According to rev-vdW-DF2, dissociation of adsorbed SiH3CH3 into adsorbed CH3 and SiH3 on the Si-terminated (112) surface of tetragonal MoSi2 carrying 4.0 N(CH3)2 per nm² (lateral cell area: 1.24 nm²) (remark: the barrier may be too low, as DFT didn't follow the whole path) has a breaking C-Si bond distance at the TS of 2.65 Å, a transition-state imaginary-mode wavenumber with immobile slab atoms, sign dropped of 405 1/cm, a net QTAIM charge on the adsorbate in the transition state of -0.37 e and a ZPE(TS) − ZPE(reactant state) of -0.11 eV.